Cu2Al3 in P-3m1, trigonal, iron dopant on a copper site (Fe_Cu), sublattice concentration 1/12 | HSE06 | DOS near EF (about ±0.4 eV) 0.200 states/eV per atom
InGa4As2Sb3(100) in I-4m2, tetragonal, thickness t = 6.4 Å | HSE06 | electron affinity χ 4.49 eV
BaGaSbF in P4/nmm, tetragonal, neutral interstitial nitrogen (N_i), 32 atoms per supercell | r2SCAN+D3(BJ)-ATM (remark: doubtful) | DOS near EF (about ±0.4 eV) 0.152 states/eV per atom
ordered Hf1.875Ti0.125Ir in R-3m, rhombohedral | r2SCAN+SOC | DOS near EF (about ±0.4 eV) 0.783 states/eV per atom
Y3ScAl4O12 in Pm, monoclinic | SevenNet-0 (machine-learned potential) | heat of formation -3.32 eV/atom
ZrIrCuAl in F-43m, cubic, neutral missing zirconium atom (V_Zr), pure-element reservoirs, 32-atom supercell | PBEsol | E_f 1.14 eV
ZrRuPdGa in I-4m2, neutral Ru-on-Ga antisite, 32-atom cell, from the pure elements | r2SCAN-L (remark: doubtful: it includes the strain energy of another functional's geometry) | E_f 1.66 eV
HfGe2(0001) in P6222, hexagonal, thickness t = 11.6 Å | HSE06 (remark: doubtful: it includes the strain energy of another functional's geometry) | surface energy σ 1.75 J/m²
Mg3Y3PtSi2(10-10) in P-62m, hexagonal, thickness t = 18.6 Å | PET-OMat-S (machine-learned potential) | surface energy σ 1.20 J/m²
ZrS in P4/nmm, tetragonal | r2SCAN | cell length a 3.600 angstrom | c-axis lattice parameter 5.552 angstrom [experimental value: a = 3.55, c = 6.31 Å (tetragonal)]
Sc4PdNi2Cu in R-3m, rhombohedral, cadmium dopant on a palladium site (Cd_Pd), sublattice concentration 1/4 | r2SCAN | DOS near EF (about ±0.4 eV) 0.664 states/eV per atom
NiGe4 in P4/nbm, (101) surface, 3.8 Å film | N12 | calculated bandgap energy 0.00 eV
Y6CoBr10 in P-1, triclinic | r2SCAN | largest atomic spin magnetic moment 0.368 μ_B
ScIn2N3 in Immm, orthorhombic, neutral missing scandium atom (V_Sc), pure-element reservoirs, 30-atom supercell | MS-B86bl (remark: doubtful: it includes the strain energy of another functional's geometry) | E_f 8.55 eV
MgMnIn4S8 in R3m, Cl substituting for S (next to 3 In and 1 Mg), 1 in 16 | r2SCAN (remark: not the ground state; doubtful: the moment doesn't fit the electron count, so bands are partly filled on this k-mesh) | net spin magnetisation per cell 9.771 μ_B | largest atomic spin magnetic moment 4.484 μ_B
ScGaAlN3 in Cmc21, neutral N vacancy (next to 2 Al and 2 Ga), 24-atom cell, from the pure elements | LAK (remark: doubtful: it includes the strain energy of another functional's geometry) | E_f 4.94 eV